When PbN3Cl (P21/m, monoclinic) is calculated with r2SCAN, the elastic constant (C11) is 94.3 GPa, the elastic constant (C12) is 33.7 GPa, the elastic constant (C13) is 27.0 GPa, the elastic constant (C22) is 66.5 GPa, the elastic constant (C23) is 40.2 GPa and the elastic constant (C33) is 59.2 GPa.